the Hf4ZrCo5 (110) surface in P4/mmm (t_film = 4.4 Å) was studied in GGA-PBEsol (remark: doubtful), where its magnetic moment equals 0.00 Bohr magnetons per atom. Within optB88-vdW, substitutional Au on the Ti site in n = 2 Ruddlesden–Popper Sr3Ti2O7 (substituted fraction x = 1/8) (remark: doubtful) is found to have a net spin magnetisation per cell of 0.111 Bohr magnetons and a maximum local spin moment of 0.048 Bohr magnetons. Within HSE, the IrZn8 (100) surface in I4/mmm (t_film = 8.1 Å) is found to have a calculated band gap E_g of 0.00 eV. InGaCrAlO6 in R3 was studied in HSE (remark: doubtful: it includes the strain energy of another functional's geometry), where its excess enthalpy over a mechanical mixture of R3 In2CrAlO6 and R3 Ga2CrAlO6 equals 16.91 meV atom⁻¹. Neutral antisite Mn on the Pt sublattice (5-fold site) in Ba2MnPt3Sn4 in P-4m2 (30 atoms/cell) was studied in GGA-PBEsol, where its density of states within about 0.4 eV of the Fermi energy equals 0.568 states/eV per atom, its near-E_F spin polarization equals -7.68 %, its net spin magnetisation per cell equals 14.18 Bohr magnetons and its maximum local spin moment equals 3.644 Bohr magnetons. The (110) surface of Fr2PdH6 in Fm-3m (9.6 Å film) was studied in HSE, where its surface energy σ equals 0.15 J/m2. Zn2HfGeO6 in R3 was studied in HSE, where its ΔE_f equals -2.19 eV per atom. LaFeCoB2 in I-4m2 was studied in GGA-PBEsol (remark: doubtful: it relaxed to a cell whose proportions differ from the given one's by over 8%), where its density of states within about 0.4 eV of the Fermi energy equals 0.626 states/eV per atom, its G_Hill equals 77.82 GPa, its Hill Young's modulus E_H equals 197.5 GPa, its ν_H equals 0.269, its longitudinal wave velocity of the polycrystalline aggregate equals 5.923 km s⁻¹ and its S-wave velocity of the polycrystalline material equals 3.331 km s⁻¹.